Q: What does DFT-r2SCAN give for Th3Ir2Ge4 [C2/m]?
A: The mean Bader charge (Th) is 1.86 e, the mean Bader charge (Ir) is -1.57 e and the mean Bader charge (Ge) is -0.61 e.

Task: estimate the r2SCAN+rVV10 result for Tl3HgSe2 [C2/m].
Answer: plasma frequency 2.93 eV, rms Fermi velocity 5.86 ×10⁵ m/s, resistivity times mean free path 35.7 ×10⁻¹⁶ Ω m², lowest plasma frequency 2.53 eV, highest plasma frequency 3.34 eV and resistivity times mean free path along best axis 27.3 ×10⁻¹⁶ Ω m²

Q: What does DFT-r2SCAN give for LiCaPb [P-6m2]?
A: The plasma frequency is 2.59 eV, the rms Fermi velocity is 4.55 ×10⁵ m/s, the resistivity times mean free path is 35.1 ×10⁻¹⁶ Ω m², the lowest plasma frequency is 2.58 eV, the highest plasma frequency is 2.60 eV and the resistivity times mean free path along best axis is 33.6 ×10⁻¹⁶ Ω m².

Q: What does DFT-HSE06 give for AcTaS4 [I41/amd]?
A: The calculated band gap is 2.67 eV.

Task: estimate the r2SCAN+rVV10 result for C10H7ClN4O7 [P-1].
Answer: distance to the next valence band 0.00 eV

Q: What does DFT-r2SCAN give for Tl2HgNp3O12 [C2/m]?
A: The mean Bader basin volume (Tl) is 35.1 Å³, the mean Bader basin volume (Hg) is 20.1 Å³, the mean Bader basin volume (Np) is 13.6 Å³ and the mean Bader basin volume (O) is 15.8 Å³.

Task: estimate the DFT-r2SCAN result for Ba2Pt4Ge3Sb [P-4m2].
Answer: formation energy -0.81 eV/atom

Task: estimate the DFT-r2SCAN result for MnInCr4Se8 [F-43m].
Answer: bulk modulus 69 GPa

Q: What does DFT-r2SCAN give for Mn3P4 [C2/m]?
A: The nearest neighbours (Mn–P) is 2.31 Å.

Task: estimate the r2SCAN+rVV10 result for Tl2BiScS4 [P2/m].
Answer: electrons per atom (filled shells, Sc 3d) 1.6, electrons per atom (filled shells, S 3p) 4.7 and band centre from the valence band top (filled shells, S 3p) -2.71 eV

Task: estimate the r2SCAN+rVV10 result for LaAuTe2 [Pbcm].
Answer: shear modulus 20.6 GPa, Young's modulus 54.4 GPa, Poisson ratio 0.32, density 8.41 g/cm³, hydrostatic bulk modulus 49.2 GPa and universal anisotropy index 0.60

Q: What does DFT-r2SCAN give for LaPt3Zn2 [P6/mmm]?
A: The quadrupole coupling size (Zn) is 19.6 MHz and the highest NQR line (Zn) is 5.89 MHz.

Q: What does r2SCAN+rVV10 give for Sr2ZnHfSe5 [Cmc21]?
A: The elastic constant (C44) is 24.5 GPa, the elastic constant (C55) is 35.4 GPa and the elastic constant (C66) is 30.5 GPa.

Q: What does r2SCAN+U+rVV10 give for Mn3GeI8 [R-3m]?
A: The electron density of states mass is 1.0 m_e, the effective density of conduction states at 300 K is 2.6e+19 per cm³, the distance to the next conduction band of its spin is 0.04 eV, the hole mass is 1.8 m_e, the hole density of states mass is 4.8 m_e and the effective density of valence states at 300 K is 2.6e+20 per cm³.

Q: What does DFT-r2SCAN give for Ta4Cr3Mn [P4/mmm]?
A: The net magnetic moment is 0.00 μB/atom.

Task: estimate the r2SCAN+rVV10 result for Cu2Nb3S6 [P3m1].
Answer: volume 17.3 Å³/atom